First-principles data

the reaction TiCl4* + H* → TiCl3* + HCl* on Si-terminated C49-TiSi2(021) (axes a < c < b) / r2SCAN+rVV10//rev-vdW-DF2 (remark: the same calculation in rev-vdW-DF2 missed its lab check; the path may rise further; only an estimate, as no saddle converged) / activation barrier with respect to the separately adsorbed reactants: 0.67 eV